compound	case	functional	remark	result
a bilayer of ZrSSe (Se-Zr-S from the bottom) on ZrSe2 in AbC AbC stacking	sites lettered from the bottom, anions in capitals, strained to a common lattice	rev-vdW-DF2	not checked against measurements	electrostatic potential step (vacuum above minus below) 52.2 mV; interlayer shear mode of rigid layers 19.8 cm-1; interlayer breathing mode of rigid layers 35.8 cm-1
bilayer of GaSe-type GaInS2 (S-Ga-In-S from the bottom) on SnS2 in AbC AbbA stacking	sites lettered from the bottom, anions in capitals, strained to a common lattice	rev-vdW-DF2 in Quantum ESPRESSO on VASP's geometries	not checked against measurements; a Janus layer's step is sensitive to this code's pseudopotentials	electrostatic potential step (vacuum above minus below) -261.2 mV
MgBr2 stacked parallel on ZrSe2 at the halfway registry between AbC AbC and AbC BcA	sites lettered from the bottom, anions in capitals, strained to a common lattice	optB86b-vdW	not checked against measurements	electrostatic potential step (vacuum above minus below) 123.2 mV